Simulation summary

amorphous SiO2 with 4.1 OH per nm², inhibitor layer of pinacolborane (bound by HBpin + H* → BC6H12O2* + H2), 1.45 nm² cell | r²SCAN+rVV10 (remark: this method missed its lab check on layers' densities and losses; one patch of a glass that a learned potential made; sensitive to the site; the slab has a lower form; this layer may not form) | full-layer coverage, until sites run out or further molecules gain over 1.0 eV less than the first: 2.8 molecules per nm²
clean TiN(100) surface, inhibitor layer of chlorotrimethylsilane (bound by SiMe3Cl → SiC3H9* + Cl*), cell footprint 1.78 nm² | r²SCAN+rVV10 (remark: this method missed its lab check on layers' densities and losses; its electronic state is in doubt) | full-layer coverage, until sites run out or further molecules gain over 0.5 eV less than the first: 2.2 molecules per nm²
amorphous Si$_3$N$_4$ with 4.3×10¹⁴ cm⁻² NH$_2$ and 4.3×10¹⁴ cm⁻² NH, inhibitor layer of trichloro(propyl)silane (bound by Si(nPr)Cl3 + H* → SiC3H7Cl2* + HCl), cell footprint 1.16 nm² | rev-vdW-DF2//r²SCAN+rVV10 (remark: r2SCAN+rVV10 missed its lab check on layers' densities and losses; one patch of a glass that a learned potential made; sensitive to the site; the slab has a lower form) | full-layer coverage, until sites run out or further molecules gain over 0.8 eV less than the first: 2.6 molecules per nm²
amorphous Al$_2$O$_3$ surface with an OH density of 7.2 nm⁻², inhibitor layer of (dimethylamino)dimethyl(octyl)silane (bound by SiMe2(nOct)(NMe2) + H* → SiC10H23* + C2H7N), cell footprint 1.11 nm² | HSE06-D3(BJ)//r²SCAN+rVV10 (remark: r2SCAN+rVV10 missed its lab check on layers' densities and losses; one patch of a glass that a learned potential made; the slab has a lower form) | full-layer coverage, until sites run out or further molecules gain over 0.8 eV less than the first: 2.7 molecules per nm²
clean molybdenum (110) surface, inhibitor layer of acetic acid (bound by AcOH → C2H3O* + O* + ½ H2), cell footprint 1.54 nm² | optB88-vdW//r²SCAN+rVV10 (remark: r2SCAN+rVV10 missed its lab check on layers' densities and losses; the first product reacted further) | full-layer coverage, until sites run out or further molecules gain over 1.7 eV less than the first: 3.9 molecules per nm²
clean copper (111) surface, inhibitor layer of benzotriazole (bound by benzotriazole → C6H4N3* + ½ H2), cell footprint 1.48 nm² | rev-vdW-DF2//r²SCAN+rVV10 (remark: r2SCAN+rVV10 missed its lab check on layers' densities and losses) | full-layer coverage, until sites run out or further molecules gain over 0.7 eV less than the first: 4.7 molecules per nm²
clean tungsten (110) surface, inhibitor layer of acetic acid (bound by AcOH → C2H3O2* + ½ H2), cell footprint 1.48 nm² | r²SCAN+rVV10 (remark: this method missed its lab check on layers' densities and losses) | full-layer coverage, until sites run out or further molecules gain over 1.6 eV less than the first: 7.4 molecules per nm²
F-terminated amorphous HfO$_2$ (6.7 F nm⁻²), inhibitor layer of (dimethylamino)trimethylsilane (bound by SiMe3(NMe2) + F* → C2H6N* + SiC3H9F), cell footprint 1.19 nm² | HSE06-D3(BJ)//r²SCAN+rVV10 (remark: r2SCAN+rVV10 missed its lab check on layers' densities and losses; another form might fill its gaps; one patch of a glass that a learned potential made; the slab has a lower form; this layer may not form) | full-layer coverage, until sites run out or further molecules gain over 0.8 eV less than the first: 2.5 molecules per nm²